First-principles data

Within TASK on r2SCAN geometries, Zn₂SnO₄ (P₄₁₂₂) with substitutional Ce_Zn on 3.12% of Zn sites, 7.7×10²⁰ /cm³ (periodic array of neutral dopants, site beside 4 O, at the undoped r2SCAN lattice, no spin-orbit coupling) (remark: not checked against measurements; the relaxation didn't fully converge) is found to have a mean energy of the lowest majority-spin Ce f level in the conduction band (above the valence band edge) of 3.55 eV, a bottom of the lowest majority-spin Ce f level in the conduction band (above the valence band edge) of 3.55 eV, a top of the lowest majority-spin Ce f level in the conduction band (above the valence band edge) of 3.55 eV, a filling of the lowest majority-spin Ce f level in the conduction band of 98 % and a share on Ce of the lowest majority-spin Ce f level in the conduction band of 99 %.